free-standing (111) slab of polar orthorhombic (Pca21) ZrO2 with 5 cation layers, polar c axis, 1 O replaced with Cl (2 Cl per O) on each face of a 46 Å² surface cell by r2SCAN+rVV10 (remark: not checked against measurements; includes the effect of the field from its faces' net charge; it may have no barrier to the lower form; only metastable) -> half the slab's total excess 2D stress along the 7.17 Å lattice vector (tensile positive) 0.59 N/m, surface excess stress per side of the slab, at right angles to the 7.17 Å cell axis (negative if compressive) 2.16 N/m, excess shear stress per face along the 7.17 Å cell edge (absolute value) 0.10 N/m